Calculated properties

Formula; Symmetry; System; Theory; Result
MgHf4In5; P4/mmm; (101) surface, 9.2 Å film; HISS; work function 3.81 eV
Hf8CN5; No. 8; -; hybrid DFT (HSE06); electronic DOS in a window of about ±0.4 eV centered on the Fermi energy 0.386 states/eV per atom